DFT results

We ran r2SCAN on K₂Ga₂O(BO₃)₂ [P321] and found that its ε∞ is 2.53, its ionic dielectric constant ε_ion is 4.56, its optical index n is 1.59, its Δn is 0.074, its reflectance R (hν < Eg) is 0.052 and its high-frequency polarizability α∞ is 14.9 Å³ per formula unit.